DFT results

At the r2SCAN+rVV10 level, a free-standing slab model of the anatase (I41/amd) TiO2 (112) surface containing 2 cation layers (bare surfaces) (remark: not checked against measurements; the film left that phase as it relaxed, and what it became depends on the search) shows a mean bond length of O bound to 2 cations (at the surface) of 1.81 Å, a mean Bader charge of O bound to 2 cations (at the surface) of -1.06 e, a mean bond length of O bound to 3 cations (at the surface) of 1.99 Å and a mean Bader charge of O bound to 3 cations (at the surface) of -1.19 e.

At the r2SCAN+rVV10 level, a free-standing (011) slab of monoclinic (P21/c) Hf0.5Zr0.5O2 with 16 cation layers (Hf and Zr alternating from plane to plane, clean and uncapped) (remark: not checked against measurements) shows a mean bond length of O bound to 2 cations (at the face with the higher vacuum level) of 1.98 Å, a mean Bader charge of O bound to 2 cations (at the face with the higher vacuum level) of -1.22 e, a mean bond length of O bound to 3 cations (at the face with the higher vacuum level) of 2.12 Å and a mean Bader charge of O bound to 3 cations (at the face with the higher vacuum level) of -1.32 e.

According to r2SCAN+rVV10, a free-standing (001) film of 6 cation layers cut from polar orthorhombic (Pca21) ZrO2 (polar axis c, in-plane lattice relaxed, with areas as cut, with 1 × (OH⁻ added on the positive face and H⁺ added on the negative face) per 27 Å² cell) (remark: not checked against measurements) has a mean bond length of O bound to 2 cations (at the polarization's negative face) of 2.01 Å, a mean Bader charge of O bound to 2 cations (at the polarization's negative face) of -1.24 e, a mean bond length of O bound to 3 cations (at the polarization's negative face) of 2.17 Å, a mean Bader charge of O bound to 3 cations (at the polarization's negative face) of -1.35 e, a mean bond length of OH bound to 2 cations (at the polarization's negative face) of 2.20 Å and a mean Bader charge of OH bound to 2 cations (at the polarization's negative face) of -0.69 e.

At the r2SCAN+rVV10 level, a free-standing (010) film of 4 cation layers cut from polar orthorhombic (Pca21) HfO2 (polar axis c, bare) (remark: not checked against measurements; it may have no barrier to the lower form; only metastable) shows a mean bond length of O bound to 2 cations (at the surface) of 1.98 Å, a mean Bader charge of O bound to 2 cations (at the surface) of -1.23 e, a mean bond length of O bound to 4 cations (at the surface) of 2.21 Å and a mean Bader charge of O bound to 4 cations (at the surface) of -1.36 e.